Computed values

BHF<sub>2</sub>(ads) → BHF(ads) + F(ads) on the Mo(321) surface by harmonic transition-state theory on rev-vdW-DF2 (remark: this method missed its lab check on barriers) → log10 of the forward rate constant in s⁻¹ at 200 °C 11.5, log10 of the forward rate constant in s⁻¹ at 300 °C 11.7, log10 of the forward rate constant in s⁻¹ at 400 °C 11.9, 300 °C reverse rate constant per site at unit coverages, log10(k/s⁻¹) 2.9, log10 of the probability of reaction per surface impingement from the gas at 300 °C 0.0
reaction CH<sub>2</sub>CHCH<sub>2</sub>O* + O* → CH<sub>2</sub>CHCHO* + OH* on the Ru(0001) surface by harmonic transition-state theory on r2SCAN+rVV10//rev-vdW-DF2 (remark: the same calculation in rev-vdW-DF2 missed its lab check on barriers) → log10 of the forward rate constant in site⁻¹ s⁻¹ at 200 °C and unit coverages -3.4, log10 of the forward rate constant in site⁻¹ s⁻¹ at 300 °C and unit coverages -0.4, log10 of the forward rate constant in site⁻¹ s⁻¹ at 400 °C and unit coverages 1.7, 300 °C reverse rate constant per site at unit coverages, log10(k/s⁻¹) 1.0
the reaction IrO(hfac)* → IrO* + hfac* on Ir(111), hfac: hexafluoroacetylacetonate by harmonic transition-state theory on optB88-vdW//rev-vdW-DF2 (remark: the same calculation in rev-vdW-DF2 missed its lab check on barriers) → log10 of the forward rate constant in s⁻¹ at 200 °C 9.4, log10 of the forward rate constant in s⁻¹ at 300 °C 10.3, log10 of the forward rate constant in s⁻¹ at 400 °C 10.9, 300 °C reverse rate constant per site at unit coverages, log10(k/s⁻¹) 4.9
reaction Al(N(CH3)3)* → Al* + N(CH3)3* on Rh(111) precovered with 11.9 AlF per nm², 1.01 nm² surface supercell by harmonic transition-state theory on rev-vdW-DF2 (remark: this method missed its lab check on clean surfaces' barriers; the layer rearranges into a higher form than its reference, and a lower one may exist; the search may have missed a lower arrangement of the layer; only an estimate, as no saddle converged) → log10 of the forward rate constant in s⁻¹ at 200 °C 10.4, log10 of the forward rate constant in s⁻¹ at 300 °C 11.0, log10 of the forward rate constant in s⁻¹ at 400 °C 11.4, 300 °C reverse rate constant per site at unit coverages, log10(k/s⁻¹) 10.9